Calculated properties

compound	space group	system	theory	remark	result
clean RuAl(110) slab	-	C atom (bonded to H, 2 C and Ni; one of 2 alike) of intact adsorbed NiCp2, adsorption density 1.00 nm⁻²	r²SCAN on r²SCAN+rVV10 geometries	partly dissociated, with a bond stretched by over 18%	ground-state Bader charge of C -0.14 e
hydroxylated (-111) face of monoclinic-phase ZrO2 bearing 4.5 bridging OH groups per square nanometer	-	C atom (bonded to 3 H and S) of intact adsorbed MeSO3H, adsorption density 0.75 nm⁻²	r²SCAN on r²SCAN+rVV10 geometries	at best metastable, as a reacted form is lower; a bond of the surface opens	ground-state Bader charge of C -0.18 e; Bader charge on C in the core-hole state, including the charge of the hole -1.20 e; screening electrons gained by the adsorbate with the core hole (Bader count, which overstates charge transfer) 0.12
fluorinated wurtzite ZnO(10-10), with 11.9 F per nm²	-	C atom (bonded to 3 H and Si; one of 3 alike) of intact adsorbed SiMe3Cl, coverage 0.75 per nm²	r²SCAN on r²SCAN+rVV10 geometries	the surface is metastable, as it has a lower form; at best metastable, as a reacted form is lower; a bond of the surface opens	ground-state Bader charge of C -0.81 e; Bader charge on C in the core-hole state, including the charge of the hole -1.42 e; screening electrons gained by the adsorbate with the core hole (Bader count, which overstates charge transfer) 0.07; spread of the C 1s initial-state shifts across like atoms (highest minus lowest) 0.21 eV
SiO2(101) (α-cristobalite, OSiMe3: 2.4 nm⁻², OH: 2.4 nm⁻²)	-	C atom (in a molecule with no bond to the surface; bonded to 3 H and C; one of 4 alike) of intact adsorbed Hf(NEtMe)4, adsorption density 0.61 nm⁻²	r²SCAN on r²SCAN+rVV10 geometries	one of several forms of this termination	ground-state Bader charge of C 0.01 e; Bader charge on C in the core-hole state, including the charge of the hole -1.13 e; screening electrons gained by the adsorbate with the core hole (Bader count, which overstates charge transfer) 0.04; spread of the C 1s initial-state shifts across like atoms (highest minus lowest) 0.08 eV
clean Cu(111) surface	-	C atom (in C8H13Pt; bonded to H, 2 C and Pt; one of 4 alike) of the adsorbed product of the step Pt(MeCp)Me3 → Pt(MeCp)Me2* + Me*, adsorption density 1.14 nm⁻²	r²SCAN on r²SCAN+rVV10 geometries	the product may have lower forms	ground-state Bader charge of C -0.02 e; spread of the C 1s initial-state shifts across like atoms (highest minus lowest) 0.16 eV
bare cubic TaN(100), distorted	-	C atom (bonded to 3 H and C; one of 3 alike) of intact adsorbed GaEt3, coverage 0.65 per nm²	r²SCAN on r²SCAN+rVV10 geometries	the thin slab distorts; the surface is metastable, as it has a lower form	ground-state Bader charge of C -0.04 e; Bader charge on C in the core-hole state, including the charge of the hole -1.10 e; screening electrons gained by the adsorbate with the core hole (Bader count, which overstates charge transfer) 0.37; spread of the C 1s initial-state shifts across like atoms (highest minus lowest) 0.48 eV
clean Mo(110) surface	-	C atom (bonded to 3 H and Zn, and to Mo of the surface) of intact adsorbed ZnMe2, adsorption density 0.89 nm⁻²	r²SCAN on r²SCAN+rVV10 geometries	at best metastable, as a reacted form is lower	ground-state Bader charge of C -0.39 e; Bader charge on C in the core-hole state, including the charge of the hole -1.21 e; screening electrons gained by the adsorbate with the core hole (Bader count, which overstates charge transfer) 0.56
clean W(110) surface	-	C atom (bonded to H and 2 C, and to W of the surface; C-C 1.47 to 1.49 Å, C-surface W 2.11 Å) of intact adsorbed Mo(C6H6)2, adsorption density 0.88 nm⁻²	r²SCAN on r²SCAN+rVV10 geometries	partly dissociated, with a bond stretched by over 18%	ground-state Bader charge of C -0.27 e; Bader charge on C in the core-hole state, including the charge of the hole -1.17 e; screening electrons gained by the adsorbate with the core hole (Bader count, which overstates charge transfer) 0.89
bare Pt(111)	-	C atom (in C2H5Ga; bonded to 2 H, C and Ga) of reacted GaEt3 (split into C2H5Ga (on Pt) and 2 × C2H5 (on Pt)), coverage 0.94 per nm²	r²SCAN on r²SCAN+rVV10 geometries	other products may be lower	ground-state Bader charge of C -0.33 e; Bader charge on C in the core-hole state, including the charge of the hole -1.16 e; screening electrons gained by the adsorbate with the core hole (Bader count, which overstates charge transfer) 0.77
4H-SiC	P63mc	Cl on C's site next to P on Si's site, 4H polytype, charge +2, on the C site with 4 Si at 1.89 Å and the Si site with 4 C at 1.89 to 1.90 Å	DFT-r2SCAN	-	mean QTAIM charge q(C) of 2 atoms 2.1 Å from the centre of the defect -2.49 e; Q_C (Bader, single atom at r = 2.2 Å from the defect centre) -2.48 e; mean QTAIM charge q(Si) of 4 atoms 3.0 Å from the centre of the defect 2.72 e; mean QTAIM charge q(C) of 2 atoms 3.4 Å from the centre of the defect -2.73 e; mean QTAIM charge q(Si) of 4 atoms 3.5 Å from the centre of the defect 2.73 e; mean QTAIM charge q(C) of 3 atoms 4.1 Å from the centre of the defect -2.72 e
adsorbate-free Si(111) (2×2) surface with adatoms and rest atoms	-	C atom (bonded to 2 C and O) of intact adsorbed acetylacetone (enol), adsorption density 0.65 nm⁻²	r²SCAN on r²SCAN+rVV10 geometries	the real surface's full reconstruction is left out; at best metastable, as a reacted form is lower	ground-state Bader charge of C 0.36 e
CuAl2	I4/mcm	C-F pair (interstitial C and interstitial F), θ phase structure, 96-site supercell, 3.10 Å apart, sharing no host neighbours, C beside 4 Al, F beside 2 Al	DFT-r2SCAN	leaves out electrons at density maxima between the atoms	C Bader charge -2.59 e; F Bader charge -1.02 e
clean Ru(0001) surface	-	C atom (bonded to H, O and 2 C; C-O 1.42 Å, C-C 1.52 Å) of intact adsorbed Hf(OiPr)4, adsorption density 0.63 nm⁻²	r²SCAN on r²SCAN+rVV10 geometries	-	ground-state Bader charge of C 0.60 e
NH2/NH-terminated β-Si3N4(0001) with 6.0 NH2 nm⁻² and 6.0 NH nm⁻²	-	C atom (in a molecule with no bond to the surface; bonded to 2 O and C) of intact adsorbed tBuCOOH, adsorption density 0.67 nm⁻²	r²SCAN on r²SCAN+rVV10 geometries	-	ground-state Bader charge of C 1.62 e
hydroxyl-covered monoclinic HfO2(-111) with OH densities of 2.3 nm⁻² (terminal) and 2.3 nm⁻² (bridging)	-	C atom (in C5H12CuSi; bonded to H, C, Si and Cu) of the adsorbed product of the step O-H* + Cu(hfac)(vtms) → O-Cu(vtms)* + Hhfac (vtms = vinyltrimethylsilane), adsorption density 0.76 nm⁻²	r²SCAN on r²SCAN+rVV10 geometries	the product may have lower forms	ground-state Bader charge of C -0.74 e
AlN (10-10) face with all top aluminum sites singly occupied by NH2 and all top nitrogen sites singly occupied by hydrogen	-	C atom (in C5H7O2, which has no bond to the surface; bonded to O and 2 C; one of 2 alike) of reacted acetylacetone (enol) (split into C5H7O2 (with no bond to the surface) and H (on N)), adsorption density 1.08 nm⁻²	r²SCAN on r²SCAN+rVV10 geometries	other products may be lower	ground-state Bader charge of C 0.72 e; Bader charge on C in the core-hole state, including the charge of the hole -0.38 e; screening electrons gained by the adsorbate with the core hole (Bader count, which overstates charge transfer) 0.12
trigonal divanadium nitride	P-31m	C_i center, lowest-energy site, C coordinated by 6 V and 1 N, host N pushed off lattice sites	DFT-r2SCAN	-	C Bader charge -1.76 e; C Bader volume 10.1 Å³
bare Ta(110)	-	C atom (in C5MoO5; bonded to O and Mo, and to 3 Ta of the surface; one of 3 alike) of the adsorbed product of the step Mo(CO)6 → Mo(CO)5* + CO*, coverage 0.81 per nm²	r²SCAN on r²SCAN+rVV10 geometries	the product may have lower forms	ground-state Bader charge of C -0.49 e; Bader charge on C in the core-hole state, including the charge of the hole -0.85 e; screening electrons gained by the adsorbate with the core hole (Bader count, which overstates charge transfer) 0.98; spread of the C 1s initial-state shifts across like atoms (highest minus lowest) 0.12 eV
0.25 ML O(fcc)/Ir(111)-(2×2)	-	C atom (bonded to H, 2 C and Co; one of 5 alike) of intact adsorbed CoCp(CO)2, adsorption density 0.98 nm⁻²	r²SCAN on r²SCAN+rVV10 geometries	at best metastable, as a reacted form is lower; a bond of the surface opens	ground-state Bader charge of C -0.09 e; spread of the C 1s initial-state shifts across like atoms (highest minus lowest) 0.12 eV
tetragonal N5 Ta4	I4/m	C bound to the N vacancy, energetically preferred N site, 5 Ta in the coordination shell of C	DFT-r2SCAN	-	C Bader charge -1.81 e; C Bader volume 11.9 Å³
Si0.5Ge0.5(100) surface with OH bound to the Si atom and H to the Ge atom of each dimer, on alternating sides of the row	-	C atom (in C2H5; bonded to 2 H and C, and to Si of the surface) of reacted AlEt3 (split into C4H11AlO (with OH from the slab, with no bond to the surface) and C2H5 (on Si)), adsorption density 0.82 nm⁻²	r²SCAN on r²SCAN+rVV10 geometries	one random arrangement of the alloy; other products may be lower	ground-state Bader charge of C -0.63 e; Bader charge on C in the core-hole state, including the charge of the hole -1.36 e; screening electrons gained by the adsorbate with the core hole (Bader count, which overstates charge transfer) 0.28